Simulation summary

The 99Ru Mössbauer spectrum of Sr6RhRu2O12 (C2/m) was studied in r2SCAN meta-GGA, where its δ_IS (Ru, rel. to Ru metal) equals -0.16 mm/s, its nuclear quadrupole coupling constant of ruthenium equals 0.63 mm/s, its EFG tensor eigenvalue V_zz for Ru equals 8.16 ×10²¹ V/m² and its EFG asymmetry parameter η at the Ru site equals 0.34. Within r2SCAN meta-GGA, the 99Ru Mössbauer spectrum of RuCuSn4 (I4/mcm) is found to have a δ_IS (Ru, rel. to Ru metal) of -0.62 mm/s, a nuclear quadrupole coupling constant of ruthenium of 0.10 mm/s, an EFG tensor eigenvalue V_zz for Ru of 1.33 ×10²¹ V/m² and an EFG asymmetry parameter η at the Ru site of 0.00. The 99Ru Mössbauer spectrum of SrRuTaO6 (P312) was studied in r2SCAN meta-GGA, where its δ_IS (Ru, rel. to Ru metal) equals 0.02 mm/s, its nuclear quadrupole coupling constant of ruthenium equals -0.01 mm/s, its EFG tensor eigenvalue V_zz for Ru equals -0.164 ×10²¹ V/m² and its EFG asymmetry parameter η at the Ru site equals 0.62. 99Ru Mössbauer spectroscopy of AlBa2O6Ru (#225) was studied in r2SCAN meta-GGA, where its δ_IS (Ru, rel. to Ru metal) equals -0.07 mm/s, its nuclear quadrupole coupling constant of ruthenium equals 0.01 mm/s, its EFG tensor eigenvalue V_zz for Ru equals 0.147 ×10²¹ V/m² and its EFG asymmetry parameter η at the Ru site equals 0.00. The 99Ru Mössbauer spectrum of Pa2Ru6P (Fm-3m) was studied in r2SCAN meta-GGA, where its δ_IS (Ru, rel. to Ru metal) equals -0.15 mm/s, its nuclear quadrupole coupling constant of ruthenium equals -0.46 mm/s, its EFG tensor eigenvalue V_zz for Ru equals -5.96 ×10²¹ V/m² and its EFG asymmetry parameter η at the Ru site equals 0.00. Within r2SCAN meta-GGA, 99Ru Mössbauer spectroscopy of HfNbRu2 (#123) is found to have a δ_IS (Ru, rel. to Ru metal) of -0.04 mm/s, a nuclear quadrupole coupling constant of ruthenium of 0.14 mm/s, an EFG tensor eigenvalue V_zz for Ru of 1.75 ×10²¹ V/m² and an EFG asymmetry parameter η at the Ru site of 0.00. 99Ru Mössbauer spectroscopy of CMnRu2Sc (#123) was studied in r2SCAN meta-GGA, where its δ_IS (Ru, rel. to Ru metal) equals -0.27 mm/s, its nuclear quadrupole coupling constant of ruthenium equals -0.49 mm/s, its EFG tensor eigenvalue V_zz for Ru equals -6.35 ×10²¹ V/m² and its EFG asymmetry parameter η at the Ru site equals 0.39. 99Ru Mössbauer spectroscopy of FeGeMnRu (#216) was studied in r2SCAN meta-GGA, where its δ_IS (Ru, rel. to Ru metal) equals -0.33 mm/s, its nuclear quadrupole coupling constant of ruthenium equals 0.06 mm/s, its EFG tensor eigenvalue V_zz for Ru equals 0.78 ×10²¹ V/m² and its EFG asymmetry parameter η at the Ru site equals 0.00. 99Ru Mössbauer spectroscopy of GaNbNiRu (#119) was studied in r2SCAN meta-GGA, where its δ_IS (Ru, rel. to Ru metal) equals -0.22 mm/s, its nuclear quadrupole coupling constant of ruthenium equals -0.27 mm/s, its EFG tensor eigenvalue V_zz for Ru equals -3.49 ×10²¹ V/m² and its EFG asymmetry parameter η at the Ru site equals 0.00. 99Ru Mössbauer spectroscopy of Ge2RuTb2 (#12) was studied in r2SCAN meta-GGA, where its δ_IS (Ru, rel. to Ru metal) equals -0.40 mm/s, its nuclear quadrupole coupling constant of ruthenium equals 0.39 mm/s, its EFG tensor eigenvalue V_zz for Ru equals 5.01 ×10²¹ V/m² and its EFG asymmetry parameter η at the Ru site equals 0.88. Within r2SCAN meta-GGA, 99Ru Mössbauer spectroscopy of Fe2Ir5Ru2 (#12) is found to have a δ_IS (Ru, rel. to Ru metal) of -0.08 mm/s, a nuclear quadrupole coupling constant of ruthenium of 0.05 mm/s, an EFG tensor eigenvalue V_zz for Ru of 0.70 ×10²¹ V/m² and an EFG asymmetry parameter η at the Ru site of 0.41. Within r2SCAN meta-GGA, 99Ru Mössbauer spectroscopy of NiP2RuSr (#119) is found to have a δ_IS (Ru, rel. to Ru metal) of -0.27 mm/s, a nuclear quadrupole coupling constant of ruthenium of -0.06 mm/s, an EFG tensor eigenvalue V_zz for Ru of -0.73 ×10²¹ V/m² and an EFG asymmetry parameter η at the Ru site of 0.00. 99Ru Mössbauer spectroscopy of Ru2TaZn (#123) was studied in r2SCAN meta-GGA, where its δ_IS (Ru, rel. to Ru metal) equals -0.27 mm/s, its nuclear quadrupole coupling constant of ruthenium equals -0.51 mm/s, its EFG tensor eigenvalue V_zz for Ru equals -6.58 ×10²¹ V/m² and its EFG asymmetry parameter η at the Ru site equals 0.00. Within r2SCAN meta-GGA, the 99Ru Mössbauer spectrum of Sr3RuN3 (Cmcm) is found to have a δ_IS (Ru, rel. to Ru metal) of 0.25 mm/s, a nuclear quadrupole coupling constant of ruthenium of -0.49 mm/s, an EFG tensor eigenvalue V_zz for Ru of -6.30 ×10²¹ V/m² and an EFG asymmetry parameter η at the Ru site of 0.14. 99Ru Mössbauer spectroscopy of Ga2LaRu2 (#139) was studied in r2SCAN meta-GGA, where its δ_IS (Ru, rel. to Ru metal) equals -0.42 mm/s, its nuclear quadrupole coupling constant of ruthenium equals 0.71 mm/s, its EFG tensor eigenvalue V_zz for Ru equals 9.13 ×10²¹ V/m² and its EFG asymmetry parameter η at the Ru site equals 0.00. Within r2SCAN meta-GGA, the 99Ru Mössbauer spectrum of RuNb3(PO4)6 (R3) is found to have a δ_IS (Ru, rel. to Ru metal) of -0.65 mm/s, a nuclear quadrupole coupling constant of ruthenium of 1.50 mm/s, an EFG tensor eigenvalue V_zz for Ru of 19.4 ×10²¹ V/m² and an EFG asymmetry parameter η at the Ru site of 0.00. The 99Ru Mössbauer spectrum of CsZnRuF6 (Imma) was studied in r2SCAN meta-GGA, where its δ_IS (Ru, rel. to Ru metal) equals -0.77 mm/s, its nuclear quadrupole coupling constant of ruthenium equals -1.64 mm/s, its EFG tensor eigenvalue V_zz for Ru equals -21.2 ×10²¹ V/m² and its EFG asymmetry parameter η at the Ru site equals 0.18. 99Ru Mössbauer spectroscopy of Np3O12Rb2Ru (#2) was studied in r2SCAN meta-GGA, where its δ_IS (Ru, rel. to Ru metal) equals -0.19 mm/s, its nuclear quadrupole coupling constant of ruthenium equals 0.63 mm/s, its EFG tensor eigenvalue V_zz for Ru equals 8.19 ×10²¹ V/m² and its EFG asymmetry parameter η at the Ru site equals 0.15. 99Ru Mössbauer spectroscopy of AgFO4Ru (#12) was studied in r2SCAN meta-GGA, where its δ_IS (Ru, rel. to Ru metal) equals 0.84 mm/s, its nuclear quadrupole coupling constant of ruthenium equals -0.38 mm/s, its EFG tensor eigenvalue V_zz for Ru equals -4.89 ×10²¹ V/m² and its EFG asymmetry parameter η at the Ru site equals 0.02. 99Ru Mössbauer spectroscopy of Br6CdRbRu (#5) was studied in r2SCAN+rVV10, where its δ_IS (Ru, rel. to Ru metal) equals -0.69 mm/s, its nuclear quadrupole coupling constant of ruthenium equals 1.28 mm/s, its EFG tensor eigenvalue V_zz for Ru equals 16.5 ×10²¹ V/m² and its EFG asymmetry parameter η at the Ru site equals 0.22. Within r2SCAN meta-GGA, 99Ru Mössbauer spectroscopy of B2Ni3Ru (#12) is found to have a δ_IS (Ru, rel. to Ru metal) of -0.33 mm/s, a nuclear quadrupole coupling constant of ruthenium of -0.16 mm/s, an EFG tensor eigenvalue V_zz for Ru of -2.05 ×10²¹ V/m² and an EFG asymmetry parameter η at the Ru site of 0.73. Within r2SCAN meta-GGA, 99Ru Mössbauer spectroscopy of Ni3PtRu (#2) is found to have a δ_IS (Ru, rel. to Ru metal) of -0.10 mm/s, a nuclear quadrupole coupling constant of ruthenium of 0.26 mm/s, an EFG tensor eigenvalue V_zz for Ru of 3.32 ×10²¹ V/m² and an EFG asymmetry parameter η at the Ru site of 0.50. Within r2SCAN meta-GGA, 99Ru Mössbauer spectroscopy of CoLaRu (#74) is found to have a δ_IS (Ru, rel. to Ru metal) of 0.02 mm/s, a nuclear quadrupole coupling constant of ruthenium of -0.73 mm/s, an EFG tensor eigenvalue V_zz for Ru of -9.38 ×10²¹ V/m² and an EFG asymmetry parameter η at the Ru site of 0.81. Within r2SCAN meta-GGA, 99Ru Mössbauer spectroscopy of HgLu3Ru2 (#123) is found to have a δ_IS (Ru, rel. to Ru metal) of -0.16 mm/s, a nuclear quadrupole coupling constant of ruthenium of 0.26 mm/s, an EFG tensor eigenvalue V_zz for Ru of 3.33 ×10²¹ V/m² and an EFG asymmetry parameter η at the Ru site of 0.00. 99Ru Mössbauer spectroscopy of La4Ni3Ru (#25) was studied in r2SCAN meta-GGA, where its δ_IS (Ru, rel. to Ru metal) equals 0.03 mm/s, its nuclear quadrupole coupling constant of ruthenium equals 0.20 mm/s, its EFG tensor eigenvalue V_zz for Ru equals 2.64 ×10²¹ V/m² and its EFG asymmetry parameter η at the Ru site equals 0.41. Within r2SCAN meta-GGA, 99Ru Mössbauer spectroscopy of AuInLa2Ru (#11) is found to have a δ_IS (Ru, rel. to Ru metal) of -0.01 mm/s, a nuclear quadrupole coupling constant of ruthenium of -1.23 mm/s, an EFG tensor eigenvalue V_zz for Ru of -15.9 ×10²¹ V/m² and an EFG asymmetry parameter η at the Ru site of 0.17. Within r2SCAN meta-GGA, 99Ru Mössbauer spectroscopy of HfPRu (#62) is found to have a δ_IS (Ru, rel. to Ru metal) of -0.39 mm/s, a nuclear quadrupole coupling constant of ruthenium of 0.34 mm/s, an EFG tensor eigenvalue V_zz for Ru of 4.34 ×10²¹ V/m² and an EFG asymmetry parameter η at the Ru site of 0.09. Within r2SCAN meta-GGA, 99Ru Mössbauer spectroscopy of AuCa2NRu (#123) is found to have a δ_IS (Ru, rel. to Ru metal) of 0.00 mm/s, a nuclear quadrupole coupling constant of ruthenium of -1.66 mm/s, an EFG tensor eigenvalue V_zz for Ru of -21.4 ×10²¹ V/m² and an EFG asymmetry parameter η at the Ru site of 0.00. Within r2SCAN meta-GGA, 99Ru Mössbauer spectroscopy of NP2Ru2Sr2 (#12) is found to have a δ_IS (Ru, rel. to Ru metal) of -0.24 mm/s, a nuclear quadrupole coupling constant of ruthenium of 0.14 mm/s, an EFG tensor eigenvalue V_zz for Ru of 1.75 ×10²¹ V/m² and an EFG asymmetry parameter η at the Ru site of 0.83. Within r2SCAN meta-GGA, the 99Ru Mössbauer spectrum of RuRh2Pd2 (P-3m1) is found to have a δ_IS (Ru, rel. to Ru metal) of 0.00 mm/s, a nuclear quadrupole coupling constant of ruthenium of 0.10 mm/s, an EFG tensor eigenvalue V_zz for Ru of 1.29 ×10²¹ V/m² and an EFG asymmetry parameter η at the Ru site of 0.00. 99Ru Mössbauer spectroscopy of PtRh9Ru2 (#123) was studied in r2SCAN meta-GGA, where its δ_IS (Ru, rel. to Ru metal) equals -0.08 mm/s, its nuclear quadrupole coupling constant of ruthenium equals -0.06 mm/s, its EFG tensor eigenvalue V_zz for Ru equals -0.71 ×10²¹ V/m² and its EFG asymmetry parameter η at the Ru site equals 0.00. Within r2SCAN meta-GGA, 99Ru Mössbauer spectroscopy of RuSi2TaY2 (#115) is found to have a δ_IS (Ru, rel. to Ru metal) of -0.24 mm/s, a nuclear quadrupole coupling constant of ruthenium of 0.46 mm/s, an EFG tensor eigenvalue V_zz for Ru of 5.88 ×10²¹ V/m² and an EFG asymmetry parameter η at the Ru site of 0.00.